At the PET-OMat-S (machine-learned potential) level, KNaZn2P2 (P4mm) shows a bulk modulus of 24 GPa. At the PET-OMat-S+D3(BJ) (machine-learned potential) level, K2ThI6 (P-31m) shows a bulk modulus of 8 GPa.